First-principles data

compound  space group  case  functional  remark  zero-phonon transition energy for hole capture by the q = +2 defect [eV]  lattice reorganization energy λ (h⁺ capture, initial q = +2) [eV]  average phonon energy for hole capture in charge state +2 [meV]  lower bound to the Huang-Rhys S factor for hole capture at a centre in charge state +2  classical barrier for nonradiative hole capture in charge state +2 [eV]  emission FWHM at room temperature for hole capture in charge state +2 [eV]
MgAl2O4 spinel  Fd-3m  interstitial Ti  r2SCAN with HSE06 band edges  a lower state may be missing; an unsure finite-size correction  4.29  1.35  85  15.9  1.60  0.83